First-principles data

Ga/V-codoped Hf0.5Zr0.5O2 in the antipolar Pbca phase, 9.38 cation% Ga and 9.38 cation% V, stress-free, one quasi-random Hf13Zr13Ga3V3O64 cell
functional: r2SCAN+rVV10
effective coordination number of V: 4.4
mean bond length of V: 1.844 Å
effective coordination number of O: 3.2
mean bond length of O: 2.081 Å